Simulation summary

1. an O vacancy with added N near the interface of amorphous HfO2 on amorphous SiO2 (model 2), 0.3 Å into the amorphous HfO2 from interface 1: HISS (remark: one site in one model; shallow levels aren't counted; the passivant doesn't stay bonded at the defect; includes a wider rearrangement of the stack; a more oxidized form may be more stable; its depth differs with its charge) equilibrium charge state for EF = E_VBM of a-HfO2 5 e, stable charge state at the CBM of amorphous HfO2 -1 e
2. an O vacancy near the interface of amorphous HfO2 on amorphous Al2O3, 1.9 Å into the amorphous HfO2 from interface 1: TASK (remark: one site in one model; shallow levels aren't counted; the defect moves or rebonds away from this site; a lower structure may be missing) equilibrium charge state for EF = E_VBM of a-HfO2 2 e, stable charge state at the CBM of amorphous HfO2 -2 e